First-principles data

When an In atom (bonded to 5 O at 2.05 to 2.30 Å) in amorphous oxide of In and Zn in the atomic ratio 5:1 (non-defective cell, melt-quench realization 6) is calculated with HSE06 on r2SCAN geometries (remark: such values missed their lab check, which had only other elements; a learned potential made the glass), the ¹¹⁵In quadrupole coupling C_Q (eQV_zz/h) is -259 MHz. We ran r2SCAN+rVV10 on the reaction Zn(C2H5)2(g) → ZnC2H5* + C2H5* (dissociative adsorption; ZnC2H5 goes to the P atom and C2H5 to the In atom) at two top atoms that face each other across a trough (bare In and bare P) on clean InP(110) (1.47 nm² cell) and found that its zero-point energy correction to the activation barrier from the adsorbed state is -0.03 eV, its zero-point energy correction to the transition-state energy relative to the separated reactants is -0.04 eV, its zero-point correction to the adsorption energy of the unreacted molecule is -0.01 eV and its zero-point energy correction to ΔE_rxn (separated reactants → product) is 0.01 eV. We ran r2SCAN meta-GGA on an O atom (bonded to 2 Ga and 1 Zn; 2.61 Å from the defect) at an O vacancy holding one H (charge -1; as H on metal; the missing O was bonded to 2 In and 2 Zn; nearest metals In at 1.4 Å, In at 2.3 Å, Zn at 2.4 Å, Zn at 3.1 Å and Zn at 3.1 Å) in amorphous multicomponent oxide with In, Ga and Zn cations in a mole ratio of 2:1:3 (remark: not checked against measurements; a learned potential made the glass; it may ionize in a larger cell; metals trap two of the electrons, and in HSE06 such forms are almost never as stable as charge +1; without the cell's charged background, about 0.2 eV higher per unit of positive charge; with the core hole its sign may differ) and found that its O 1s binding energy shift without final-state effects, relative to the O average in the defect-free film is 0.12 eV and its O 1s binding energy shift in the initial-state approximation, relative to the same atom without the defect is -0.07 eV. We ran HSE06 on r2SCAN geometries on beryllium-doped silicon (Fd-3m) with a substitutional dopant concentration of 7.7×10²⁰ cm⁻³ (1.56 at.%) (periodic dopants in the neutral charge state, lattice vectors of the r2SCAN-relaxed undoped host, spin-orbit effects omitted) (remark: not checked against measurements) and found that its rigid-band Fermi energy measured downward from the valence band edge of the dopant-free host at matched hole density is 0.394 eV and its D(EF) for rigid bands of the pure host at matched hole density is 6.3e+21 per eV per cm³. We ran r2SCAN molecular dynamics on one impact of a neutral 25 eV Ar atom on β-Si3N4(0001) with a density of 6.0 nm⁻² F and 6.0 nm⁻² NH (normally incident, aimed 0.15 Å from H at height 0.7 Å and 0.52 Å from N at depth 0.2 Å, substrate temperature 0 K, depths relative to the highest substrate atom, negative above it) (remark: the slab is thin for this impact; one trajectory, not a mean) and found that its depth coordinate of the projectile at time 40.6 fs is -0.52 Å, its depth coordinate of the projectile at time 74 fs is -0.32 Å, its depth coordinate of the projectile at time 102.5 fs is -0.83 Å, its depth coordinate of the projectile at time 123.4 fs is -1.39 Å, its depth coordinate of the projectile at time 161 fs is -2.55 Å and its depth coordinate of the projectile at time 178.7 fs is -3.12 Å. We ran HISS on interstitial B in α-quartz SiO2 [P3221] (net spin 0 μB at charge +3 and 1 μB at charge +2) (remark: one charge is never the lowest (negative U); an unsure charge correction; one vibration describes it poorly; from an extrapolated curve; such values missed their lab check) and found that its S (q = +2, from the q = +3 geometry) is 74. We ran r2SCAN meta-GGA on diffusion of interstitial Zn in argutite (germania) (path: the lowest for long-range travel along one line, charge +2) (remark: not checked against measurements) and found that its migration energy Em at ΔV/V0 = -1.5% (hydrostatic) is 0.061 eV, its migration energy Em at ΔV/V0 = +1.5% (hydrostatic) is 0.052 eV, its activation energy for migration under -2% biaxial strain in the (001) plane is 0.044 eV, its activation energy for migration under +2% biaxial strain in the (001) plane is 0.050 eV, its Em under [100] uniaxial stress at -1% strain (most favourable orientation) is 0.137 eV and its Em under [100] uniaxial stress at +1% strain (most favourable orientation) is 0.137 eV. When one C atom captured by the Ta monovacancy in tantalum diboride [P6/mmm] (3 B around C, host B atoms off their lattice positions, vacancy creation counted, CH4 precursor with H2 by-product, pure Ta reference) is calculated with PBEsol on rescaled r2SCAN geometries (remark: not checked against measurements; the real crystal is probably full of vacancies, unlike this ideal one), the E_sol (no ZPE) is 6.45 eV and the ΔE_sol (with r2SCAN ZPE correction) is 5.93 eV. When an As atom occupying an Al lattice site in wurtzite aluminum nitride [P63mc] (M_tot = 1 μ_B at q = +1, M_tot = 0 μ_B at q = 0) is calculated with DD-r2SCAN + one-dimensional multiphonon theory with HSE06 coupling (remark: one charge is never the lowest (negative U); one vibration describes it poorly; depends on where the coupling is taken; such values missed their lab check badly, and real capture can be far faster), the direct multiphonon hole capture cross-section at 300 K, charge state 0 is 7.8e-23 cm². When gaseous Cu(O2CH)2 (name: bis(formato)copper) is calculated with binary-encounter-Bethe (BEB) theory on G0W0 levels//ωB97X-D3(BJ) (remark: not checked against measurements), the total ionization cross section at an incident electron energy of 12 eV is 0.0539 Å², the total ionization cross section at an incident electron energy of 15 eV is 0.911 Å², the total ionization cross section at an incident electron energy of 20 eV is 3.02 Å², the total ionization cross section at an incident electron energy of 30 eV is 6.79 Å², the total ionization cross section at an incident electron energy of 50 eV is 10.8 Å² and the total ionization cross section at an incident electron energy of 70 eV is 12.3 Å². We ran r2SCAN meta-GGA on a Ti atom occupying a C lattice site in silicon carbodiimide nitride [Aea2] (remark: the spin is unsure) and found that its unpaired-spin count for q = -4 is 0.0, its Ti site-projected magnetic moment inside the PAW augmentation sphere, defect charge +1 is -0.20 Bohr magnetons, its Ti site-projected magnetic moment inside the PAW augmentation sphere, defect charge -1 is 0.08 Bohr magnetons and its Ti site-projected magnetic moment inside the PAW augmentation sphere, defect charge -3 is 0.70 Bohr magnetons. We ran DD-RSH-CAM on interstitial As in rock-salt lead(II) sulfide (remark: a lower state may be missing; a further charge may be stable; this method missed its lab check) and found that its lowest value of q among the stable charge states is -1 e.